DFT results

Q: What does r2SCAN give for Ti₃Mn (Immm, no. 71)?
A: The net magnetic moment μ is 0.0 μB per atom.